Calculated properties

Crystal & Symmetry & Method & ρ [g/cc] & Energy above the convex hull of competing phases [meV per atom] \\
\hline
CdZnSe2 & P-4m2 & DFT (r2SCAN) & 5.43 & 15 \\